Formula, Symmetry, Case, Method, Result
LiAgSe, P4/nmm, -1% biaxial strain in the (001) plane, PBE+D3(BJ), calculated lowest direct band-gap energy E_dir 1.054 eV
Mg2HgZn2O5, R3m, -, MACE-MPA-0 (machine-learned potential), elastic tensor component C44 24.12 GPa; polycrystalline Poisson's ratio ν (Hill average) 0.358; polycrystalline P-wave velocity 5.126 km s⁻¹; polycrystalline transverse sound velocity 2.408 km s⁻¹; Debye characteristic temperature from elastic data 340.1 K